Simulation summary

We ran MS-B86bl on CsCuC2 in P4_2/mmc (+1.5% uniaxial deformation along [110], cell otherwise fixed) and found that its energy relative to the unstrained cell is 1.282 meV/atom and its uniaxial stress, positive in tension is 1.056 GPa.
We ran GFN1-xTB (tight binding) on CV2 in P-3m1 (ε_[11-20] = +1.2%, uniaxial) and found that its energy relative to the unstrained cell is 1.164 meV/atom and its uniaxial stress, positive in tension is 2.341 GPa.
We ran vdW-DF2 on HfZrS3Te in Cm ((100) biaxial strain, ε = -1.5%) and found that its energy relative to the unstrained cell is 5.029 meV/atom and its mean in-plane stress, positive in tension is -1.846 GPa.
When Y2SSe2 in Immm (biaxially strained by +3% in the (100) plane, cell otherwise fixed) is calculated with DFT (PBEsol), the energy relative to the unstrained cell is 17.41 meV/atom and the mean in-plane stress, positive in tension is 3.296 GPa.
When Cs3RbTe2 in P-4m2 (-1.5% biaxial strain in the (001) plane) is calculated with r2SCAN meta-GGA, the energy relative to the unstrained cell is 1.487 meV/atom and the mean in-plane stress, positive in tension is -0.274 GPa.
When Cs4Ca2Te3S in Cm (+3% shear strain between [001] and [010]) is calculated with PET-OMat-S (machine-learned potential), the energy relative to the unstrained cell is 0.290 meV/atom and the shear stress is 0.096 GPa.
We ran MACE-MPA-0 (machine-learned potential) on Pd3Si2 in R-3m (-2.4% biaxial strain in the (0001) plane) and found that its energy relative to the unstrained cell is 7.068 meV/atom and its mean in-plane stress, positive in tension is -3.303 GPa.
When Ga2AlP3 in I-4m2 (+2% biaxial strain in the (001) plane) is calculated with PET-OMat-S (machine-learned potential), the energy relative to the unstrained cell is 6.425 meV/atom and the mean in-plane stress, positive in tension is 2.406 GPa.
When AlB2P2As in I-4m2 ((001) biaxial strain, ε = +1%) is calculated with SevenNet-l3i5 (machine-learned potential), the energy relative to the unstrained cell is 1.856 meV/atom and the mean in-plane stress, positive in tension is 2.008 GPa.
We ran DFT (PBEsol) on chalcopyrite ZnSnP2 in I-42d (ε_[110] = -1.5%, uniaxial) and found that its energy relative to the unstrained cell is 1.736 meV/atom and its uniaxial stress, positive in tension is -1.674 GPa.
We ran r2SCAN meta-GGA on AuLiCuPSe4 in I-4 (+1.5% uniaxial strain along [001], other dimensions held) and found that its energy relative to the unstrained cell is 0.939 meV/atom and its uniaxial stress, positive in tension is 0.896 GPa.
When zinc-blende CdSe in F-43m (-3% biaxial strain in the (110) plane) is calculated with r2SCAN-L, the energy relative to the unstrained cell is 11.73 meV/atom and the mean in-plane stress, positive in tension is -1.953 GPa.
When BaSrAgBi in F-43m ((111) biaxial strain, ε = +4.5%) is calculated with r2SCAN meta-GGA, the energy relative to the unstrained cell is 23.12 meV/atom and the mean in-plane stress, positive in tension is 2.216 GPa.
When LaAuO2 in R-3m ((0001) biaxial strain, ε = +0.5%) is calculated with BLYP, the energy relative to the unstrained cell is 0.486 meV/atom and the mean in-plane stress, positive in tension is 0.732 GPa.
When CaPtAs2O8 in C2/m ((001) biaxial strain, ε = +1%) is calculated with r2SCAN+SOC, the energy relative to the unstrained cell is 1.013 meV/atom and the mean in-plane stress, positive in tension is 1.241 GPa.
We ran DFT (PBEsol) on ScAl3N4 in Pm (biaxially strained by +3% in the (100) plane, cell otherwise fixed) and found that its energy relative to the unstrained cell is 26.46 meV/atom and its mean in-plane stress, positive in tension is 11.89 GPa.